Calculated properties

At the DFT-LDA level, a 2D sheet of HfSSe (remark: doubtful) shows an ionization energy of 5.78 eV.
At the DFT-LDA level, NaBiS<sub>2</sub> (space group No. 141) (under uniaxial strain of +1.2% in the [100] direction) shows a c of 11.42 Å, a density of 5.484 g/cm^3, a ⟨d<sub>NN</sub>⟩ of 2.779 Å, a d<sub>min</sub>(S–first shell) of 2.774 Å, a maximum first-shell bond length around sulfur of 2.934 Å and an average lateral strain of -0.174 %.
At the DFT (PBEsol) level, NiInSi (space group No. 107) shows a N(E) within ~0.2 eV of E<sub>F</sub> of 0.540 states/eV per atom and a mean Fermi velocity ⟨v<sub>F</sub>⟩ of 7.771 10⁵ m/s.
At the SevenNet-0 (machine-learned potential) level, CsCl-type IrGa (space group Pm-3m) (remark: without LO-TO splitting) shows a top zone-centre optical mode of 107 1/cm.
According to DFT (PBEsol), CoNi<sub>4</sub>Si<sub>10</sub> (space group No. 166) (external pressure of 3 GPa) has a calculated E<sub>g</sub> of 0.00 eV.
At the DFT (PBE) level, Li<sub>2</sub>LaCd (space group No. 225) shows an enthalpy of formation of -0.10 eV per atom.
According to DFT (PBE), PbGe<sub>2</sub>Se<sub>3</sub> (space group No. 164) has an enthalpy of formation of -0.31 eV per atom.
According to r2SCAN meta-GGA, BC8 Si (remark: doubtful: it includes the strain energy of another functional's geometry) has a total energy with respect to the diamond structure of 186.2 meV/atom.
At the DFT (PBE) level, Fe<sub>3</sub>PtNi<sub>3</sub> (space group No. 160) (+1.2% isotropic strain within the (0001) plane) shows a lattice parameter along the a axis of 2.635 Å, a c of 43.37 Å, a density of 10.29 g/cm^3, a ⟨d<sub>NN</sub>⟩ of 2.502 Å, a d<sub>min</sub>(Ni–first shell) of 2.470 Å and a maximum first-shell bond length around nickel of 2.712 Å.
According to SevenNet-l3i5+D3(BJ) (machine-learned potential), InAlN<sub>2</sub> (space group No. 187) has a V/N of 12.6 Å³ per atom.
According to DFT (PBE), MgCdTe<sub>2</sub> (space group No. 156) (remark: doubtful) has a mean high-frequency relative permittivity of 6.824 and a n<sub>∞</sub> (orientational average) of 2.612.
According to GFN1-xTB (tight binding), WTiS<sub>3</sub>Se (space group No. 156) (external pressure of 4.5 GPa) has a N(E) within ~0.2 eV of E<sub>F</sub> of 0.535 states/eV per atom.